Computed values

Within PET-MAD-S 1.6 (machine-learned potential), Sc3NiZn2 in P-3m1 (at 9 GPa) is found to have a cell volume per atom of 16 Å³ per atom.
ordered Ga₀.₂₅Al₀.₇₅P₀.₅Sb₀.₅ in Amm2 (-1% uniaxial deformation along [001]) was studied in PET-MAD-S 1.6 (machine-learned potential), where its cell volume per atom equals 25 Å³ per atom.
SnGeO4 in Cmmm (-2.4% biaxial strain in the (100) plane) was studied in vdW-DF-C09, where its reciprocal of the direction-averaged inverse hole effective mass equals 1.297 mₑ.
ordered BeZnS₀.₅Te₁.₅ in Pmm2 (at 2 GPa) was studied in TASK, where its median optical excitation energy equals 6.522 eV.
Within HSE06, HgAgKS₂ in C2/m ((010)-plane biaxial strain: -3%) is found to have an a of 15.36 Å, a b of 4.246 Å, a c-axis lattice parameter of 8.615 Å, a ρ_calc of 5.105 g cm⁻³, a mean nearest-neighbour distance of 2.607 Å and a minimum first-shell distance around Hg of 2.435 Å.
Within r2SCAN+D3(BJ), MoW₂Se₄Te₂ in P3m1 (+1.5% biaxial strain in (0001), no Poisson relaxation) is found to have an electron effective mass of 0.43 mₑ.
YLu₃O₆ in R3̄ was studied in r2SCAN, where its E_form equals -3.9 eV per atom.
Within HSE12s, VAg₃SSe₃ in R3m is found to have a cell volume per atom of 30 Å³ per atom.